Computed values

formula, symmetry, case, method, remark, result
Mg2Cd2Zn2S5O, "Cm, no. 8", -, PBE, -, mass density 3.807 g/cc; mean distance to the closest neighbouring atom 2.317 Å; unit cell dimension a 20.77 Å; unit-cell parameter b 3.893 Å; c-axis length 6.264 Å; β (conventional cell) 90.31 deg
wurtzite BP (10-10) surface, "P63mc, no. 186", d_slab = 11.1 Å, HSEsol, -, valence band maximum below the vacuum level 5.49 eV
CsCl-type YCu, -, -, r²SCAN, -, average DOS within approximately ±0.4 eV of the Fermi level 0.620 states/eV per atom
Zn2STe, R3m, "(11-20) surface, 4.1 Å film", PET-MAD-S 1.6+D3(BJ) (machine-learned potential), -, surface energy per unit area 0.39 J m-2
NiAg3 (1 1 1) surface, "Pm-3m, no. 221", d_slab = 6.9 Å, PBE, doubtful, average DOS within approximately ±0.2 eV of the Fermi level 0.486 states/eV per atom
hexagonal Pd2Ge, -, -, PBEsol, -, E_f -0.58 eV per atom
GeSc2Se2Te2 (0 1 0) surface, "Imm2, no. 44", d_slab = 8.5 Å, PBEsol, -, calculated band gap 0.53 eV
MgAl2, "P-3m1, no. 164", "neutral missing magnesium atom (VMg), Al-rich environment, 24 atoms per supercell", revPBE, doubtful: it includes the strain energy of another functional's geometry, formation energy 0.64 eV
Ga2NAs, P3m1, "(11-20) surface, 5.4 Å film", r2SCAN+rVV10, doubtful: it includes the strain energy of another functional's geometry, surface energy per unit area 0.56 J m-2
CsKTaCl6, "I-4m2, no. 119", -, MS2, -, atomic volume 29.2 Å^3/atom
NbOBrI, C2, -, LDA, -, calculated lowest direct band-gap energy E_dir 0.679 eV
Ir2PtPdSi4, Pm, "neutral Pd interstitial, 32-atom cell, from the pure elements", MS2, doubtful: it includes the strain energy of another functional's geometry, formation energy 2.51 eV
Cu2TlTe2 (1 0 1) surface, "I4/mmm, no. 139", d_slab = 11.7 Å, r²SCAN, -, calculated band gap 0.00 eV
WSSe, R3m, "sheet, 3 layers", LAK, doubtful, valence band maximum below the vacuum level 3.73 eV
CuPt-ordered In2PAs, -, -, LDA, doubtful: it includes the strain energy of another functional's geometry, E_f -0.21 eV per atom
K4Se3S3, "P1, no. 1", -, PBE+D4, -, calculated band gap 0.90 eV